DFT results

Within HISS, orthorhombic InB3AsBi3 (Amm2) (remark: doubtful: the gap is so narrow that the bands may be inverted) is found to have a hole conductivity effective mass (directional harmonic mean) of 0.066 m₀.